[r²SCAN+rVV10] InPb2Bi in P-6m2, (11-20) surface: work function = 3.95 eV
[r²SCAN+rVV10, from the optical spectrum] AlCdCuAgSe₄ in I4̄: plasma energy of the free electrons = 2.34 eV
[DFT-r2SCAN] HgAs₄ in P4₁2₁2: energy of formation = 0.05 eV/atom
[r²SCAN, with independent particles] ReTaSi₄ in P4/mmm: film's extinction coefficient k at 365 nm = 2.37, film's refractive index n at 365 nm = 4.29
[DFT-r2SCAN] In₂Ag₂Te₃Se in C2: energy of formation = -0.41 eV/atom
[r²SCAN+rVV10] K₃O in P6₃/mcm: volume = 45.9 Å³/atom
[DFT-r2SCAN] K3Na3MgMn12Ga4As12Te4 in P-3m1, (0001) surface: surface energy = 0.32 J/m2
[DFT-r2SCAN] CrRuB8 in Fdd2: largest atomic moment = 0.74 μB, magnetisation = 0.00 T, size of the spin polarisation at Fermi level = 0.00 %
[r²SCAN+rVV10] ScNb4Te4 in I4/m: volume = 22.2 Å³/atom
[DFT-PBEsol] Be₁₂SiB₆ in Cm: density = 2.25 g/cm³, states at Fermi level = 0.13 per eV per atom
[r²SCAN, for the best-conducting or the mean polarisation] SrTi3N4 in R-3m: energy of the lowest plasmon for the best-conducting or the mean polarisation = 1.82 eV
[r²SCAN, harmonic] Co₄TiSc₃ in Im3̄m: lowest optical phonon at Γ (negative if imaginary) by r2SCAN = 119 cm⁻¹, highest phonon at Γ without the LO shift by r2SCAN = 296 cm⁻¹, lowest phonon among the waves that double the cell (negative if imaginary) by r2SCAN = 107 cm⁻¹, most imaginary phonon (negative, or 0 if there is none) by r2SCAN = 0 cm⁻¹, top of the phonon spectrum by r2SCAN = 315 cm⁻¹, mean phonon frequency by r2SCAN = 197 cm⁻¹
[DFT-r2SCAN] Ga₂FeN₃ in Cmc2₁ (remark: without LO-TO splitting): top optical phonon = 688 cm-1
[DFT-r2SCAN] TaAlO₄ in P2/c, (110) facet: surface energy = 1.42 J/m2
[Boltzmann equation in PET-MAD, on a structure that the potential relaxed and DFT didn't] Ra₂Si₅N₈ in Pmn2₁, temperature: 300: mean lattice thermal conductivity at 300 K by the Boltzmann equation in a learned potential = 7.72 W/(m K), mean lattice thermal conductivity with one isotope of each element at 300 K by the Boltzmann equation in a learned potential = 7.76 W/(m K), mean width of the phonons, as a share of their frequency, at 300 K by the Boltzmann equation in a learned potential = 0.75 %, share of the lattice thermal conductivity that is tunnelling between modes at 300 K by the Boltzmann equation in a learned potential = 5.47 %, share of the heat-carrying phonons' scattering that is by four-phonon collisions at 300 K by the Boltzmann equation in a learned potential = 4.4 %, free path beyond which half of the heat is carried at 300 K by the Boltzmann equation in a learned potential = 73.1 nm
[r²SCAN+rVV10] Ga₃GeSbAs₂ in Imm2: density = 5.44 g/cm³, energy above competing phases = 47 meV/atom, cohesive energy = 3.42 eV/atom